Simulation summary

| Compound | System | Functional | Remark | Log10 of the rate constant of the reaction from the adsorbed state in s⁻¹ (250 °C) |
|---|---|---|---|---|
| β-Si₃N₄(0001) with 6.0 OH/nm² and 6.0 NH/nm² | reaction O-[C3H9Si]* + Ru(EtCp)2 → O-Ru(EtCp)* + [C3H9Si]EtCp (Ru(EtCp)2 = bis(ethylcyclopentadienyl)ruthenium) at a full inhibitor layer of (dimethylamino)trimethylsilane (bound by SiMe3(NMe2) + H* → SiC3H9* + C2H7N; 2.0 per nm²), 1.50 nm² slab cell, gas phase at 10 Pa | transition-state theory on ωB97M-V//r²SCAN+rVV10 | not checked against measurements; from a constrained structure, not a true saddle; the slab has a lower form; with estimated vibrations | -39.4 |
| amorphous Al2O3 with 7.2 OH per nm² | reaction O-H* + AlMe2(OiPr) → O-AlMe2* + iPrOH (AlMe2(OiPr) = isopropoxodimethylaluminium) at a full inhibitor layer of aniline (bound by aniline + OH* → C6H6N* + H2O; 4.5 per nm²), 1.11 nm² cell, gas at 10 Pa | transition-state theory on HSE06-D3(BJ)//r²SCAN+rVV10 | not checked against measurements; a higher saddle may lie on the way; one patch of a glass that a learned potential made; the slab has a lower form; with estimated vibrations | -16.8 |
| bare (0001) face of cobalt | reaction Ru(EtCp)2 → Ru(EtCp)* + EtCp* (Ru(EtCp)2 = bis(ethylcyclopentadienyl)ruthenium) at a full inhibitor layer of bis(dimethylamino)dimethylsilane (bound by SiMe2(NMe2)2 → SiC6H17N2* + ½ H2; 0.7 per nm²), 1.47 nm² slab cell, gas phase at 10 Pa | transition-state theory on rev-vdW-DF2//r²SCAN+rVV10 | not checked against measurements; from a constrained structure, not a true saddle; the inhibitors move aside, over an unknown barrier; with estimated vibrations | 11.9 |
| Cu2O(100) with 5.6 bridging OH per nm² (a model of copper's native oxide) | reaction HfCl4 → HfCl3* + Cl* at a full inhibitor layer of butanethiol (bound by BuSH + OH* → C4H9S* + H2O; 5.6 per nm²), 1.43 nm² cell, gas at 10 Pa | transition-state theory on HSE06-D3(BJ)//r²SCAN+rVV10 | not checked against measurements; from a constrained structure, not a true saddle; with estimated vibrations | -22.0 |
| bare TiN(100) surface | reaction Ru(EtCp)(dmpd) → Ru(EtCp)* + dmpd* (Ru(EtCp)(dmpd) = (2,4-dimethylpentadienyl)(ethylcyclopentadienyl)ruthenium) at a full inhibitor layer of butanal (bound by butanal → C4H7O* + ½ H2; 5.6 per nm²), less one molecule per cell,, 1.78 nm² slab cell, gas phase at 10 Pa | transition-state theory on rev-vdW-DF2//r²SCAN+rVV10 | not checked against measurements; from a constrained structure, not a true saddle; with estimated vibrations | -42.7 |
| Cl-terminated Si₀.₅Ge₀.₅(100)-(2×1) (one Cl per dimer atom) | reaction SiH2Cl2 → SiH2Cl* + Cl* (opening one of the surface's Si-Ge bonds), 1.22 nm² slab cell, gas phase at 10 Pa | transition-state theory on rev-vdW-DF2//r²SCAN+rVV10 | this method missed its lab check on sticking probabilities; a lower path may exist; one random arrangement of the alloy; with estimated vibrations | -9.7 |
| bare (111) face of copper | reaction [C8H20NSi]* + Hf(NMe2)4 → NMe2* + [C8H20NSi]Hf(NMe2)3* (Hf(NMe2)4 = tetrakis(dimethylamido)hafnium) at a full inhibitor layer of butyl(dimethylamino)dimethylsilane (bound by SiMe2(nBu)(NMe2) → SiC8H20N* + ½ H2; 1.3 per nm²), 1.48 nm² slab cell, gas phase at 10 Pa | transition-state theory on optB88-vdW//r²SCAN+rVV10 | not checked against measurements; from a constrained structure, not a true saddle; with estimated vibrations | -10.8 |
| non-crystalline TiO₂ with 4.1 surface OH groups per square nanometer | reaction O-H* + MoO2Br2 → O-MoOBr2(OH)*, 1.46 nm² slab cell, gas phase at 10 Pa | transition-state theory on rev-vdW-DF2//r²SCAN+rVV10 | this method missed its lab check on sticking probabilities; a higher saddle may lie on the way; an unconfirmed saddle; from a constrained structure, not a true saddle; one patch of a glass that a learned potential made; with estimated vibrations | 5.8 |
| methylated amorphous SiO₂ with 2.8 × 10¹⁴ Si-CH₃/cm² and 1.4 × 10¹⁴ OH/cm² (SiOCH model) | reaction O-H* + Ru(cymene)(chd) → O-Ru(chd)(cymene·H)* (Ru(cymene)(chd) = (1,3-cyclohexadiene)(p-cymene)ruthenium) at a full inhibitor layer of acetic acid (bound by AcOH + OH* → C2H3O2* + H2O; 0.7 per nm²), 1.45 nm² slab cell, gas phase at 10 Pa | transition-state theory on rev-vdW-DF2//r²SCAN+rVV10 | not checked against measurements; an unconfirmed saddle; one patch of a glass that a learned potential made; the slab may have a lower form; with estimated vibrations | -7.8 |
| bare (110) face of molybdenum | reaction Si(OH)(OtBu)3 → Si(OtBu)3* + OH* (Si(OH)(OtBu)3 = tris(tert-butoxy)(hydroxy)silane), 1.12 nm² slab cell, gas phase at 10 Pa | transition-state theory on rev-vdW-DF2//r²SCAN+rVV10 | this method missed its lab check on sticking probabilities; crowded by its periodic images; the adsorbed molecule has a nearly broken bond | 12.9 |
| amorphous HfO2 with 6.7 OH per nm² | reaction O-[C3H9Si]* + Hf(MeCp)2Me2 → O-Hf(MeCp)2Me* + [C3H9Si]Me (Hf(MeCp)2Me2 = dimethylbis(methylcyclopentadienyl)hafnium) at a full inhibitor layer of (dimethylamino)trimethylsilane (bound by SiMe3(NMe2) + H* → SiC3H9* + C2H7N; 2.5 per nm²), less one molecule per cell,, 1.19 nm² cell, gas at 10 Pa | transition-state theory on optB88-vdW//r²SCAN+rVV10 | not checked against measurements; a higher saddle may lie on the way; an unconfirmed saddle; one patch of a glass that a learned potential made; with estimated vibrations | -22.0 |
| bare (0001) face of ruthenium | reaction HfCp2Cl2 → C10H9Cl2Hf* + H* (by C-H scission; HfCp2Cl2 = dichlorobis(cyclopentadienyl)hafnium) at a full inhibitor layer of acetylacetone (enol) (bound by Hacac → C5H7O2* + ½ H2; 2.5 per nm²), 1.57 nm² slab cell, gas phase at 10 Pa | transition-state theory on rev-vdW-DF2//r²SCAN+rVV10 | not checked against measurements; an unconfirmed saddle; the inhibitors move aside, over an unknown barrier; with estimated vibrations | -2.9 |
| bare (110) face of tungsten | reaction [S]* + MoCp2H2 → H* + [S]MoH(C5H5)2* (MoCp2H2 = bis(cyclopentadienyl)dihydridomolybdenum) at a full inhibitor layer of butanethiol (bound by BuSH → C4H9* + S* + ½ H2; 2.7 per nm²), 1.48 nm² slab cell, gas phase at 10 Pa | transition-state theory on optB88-vdW//r²SCAN+rVV10 | not checked against measurements; a spectator ligand has slipped on or left its metal; with estimated vibrations | -12.0 |